Simulation summary

| Crystal | Space group | Functional | Result |
|---|---|---|---|
| Y<sub>3</sub>Cu<sub>4</sub>Ge<sub>4</sub> | Immm | r2SCAN | mean Bader basin volume (Y) 15.2 Å³; mean Bader basin volume (Cu) 14.8 Å³; mean Bader basin volume (Ge) 22.0 Å³ |
| InHf<sub>4</sub>N<sub>3</sub> | P6<sub>3</sub>/mmc | r2SCAN | mean Bader basin volume (In) 25.0 Å³; mean Bader basin volume (Hf) 13.0 Å³; mean Bader basin volume (N) 12.0 Å³ |
| Mn<sub>2</sub>CrAl | Fm-3m | r2SCAN | mean Bader basin volume (Mn) 15.1 Å³; mean Bader basin volume (Cr) 14.1 Å³; mean Bader basin volume (Al) 13.6 Å³ |
| BaNiCuSb<sub>2</sub> | I-4m2 | r2SCAN | mean Bader basin volume (Ba) 26.3 Å³; mean Bader basin volume (Ni) 16.5 Å³; mean Bader basin volume (Cu) 15.8 Å³; mean Bader basin volume (Sb) 29.0 Å³ |
| Ba<sub>2</sub>Bi | Pnma | r2SCAN+rVV10 | mean Bader basin volume (Ba) 35.8 Å³; mean Bader basin volume (Bi) 58.3 Å³ |
| KTe2I8 | C2/m | r2SCAN+rVV10 | mean Bader basin volume (K) 26.4 Å³; mean Bader basin volume (Te) 24.9 Å³; mean Bader basin volume (I) 48.5 Å³ |
| Ti<sub>4</sub>WIr | P-3m1 | r2SCAN | mean Bader basin volume (Ti) 10.9 Å³; mean Bader basin volume (W) 23.7 Å³; mean Bader basin volume (Ir) 26.9 Å³ |
| MgMnPt<sub>2</sub> | P4/mmm | r2SCAN | mean Bader basin volume (Mg) 5.0 Å³; mean Bader basin volume (Mn) 10.9 Å³; mean Bader basin volume (Pt) 22.4 Å³ |
| InGa<sub>2</sub>Te<sub>4</sub> | P-42m | r2SCAN+rVV10 | mean Bader basin volume (In) 24.7 Å³; mean Bader basin volume (Ga) 20.0 Å³; mean Bader basin volume (Te) 41.3 Å³ |
| TmMo<sub>2</sub>SbO<sub>9</sub> | C2/c | r2SCAN | mean Bader basin volume (Tm) 12.0 Å³; mean Bader basin volume (Mo) 10.9 Å³; mean Bader basin volume (Sb) 22.1 Å³; mean Bader basin volume (O) 15.6 Å³ |
| AmCl<sub>5</sub> | P-1 | r2SCAN+rVV10 | mean Bader basin volume (Am) 19.7 Å³; mean Bader basin volume (Cl) 28.1 Å³ |
| MoO(P<sub>2</sub>O<sub>7</sub>) | P2<sub>1</sub>/c | r2SCAN | mean Bader basin volume (Mo) 8.8 Å³; mean Bader basin volume (P) 2.9 Å³; mean Bader basin volume (O) 16.3 Å³ |